[r²SCAN+rVV10] CuC3NH4I, neutral V_H center (site 4 of 4) in a sheet, 40-atom supercell: net μ_spin per cell = 1 Bohr magnetons, largest atomic spin magnetic moment = 0.153 Bohr magnetons
[PET-OMat-S (machine-learned potential)] HfN6Sc5 [C2/m]: average volume per atom = 11.5 Å3/atom